DFT results

r2SCAN run on Ba₂C₆F₃ (#164) finished: reflectivity difference ΔR between polarisations at λ = 633 nm = 75 points, imaginary part of the interband dielectric function averaged over 800–2500 nm = 0.1, spectrally averaged (700–1350 nm) volume-normalised absorption of a small nanosphere in water = 32.1 μm² per μm³, spectrally averaged (400–700 nm) volume-normalised absorption of a small nanosphere in water = 15.8 μm² per μm³
r²SCAN+U run on LiFe₂Rh₂IrO₈ (#96) finished: total magnetic moment per atom = 0.00 Bohr magnetons per atom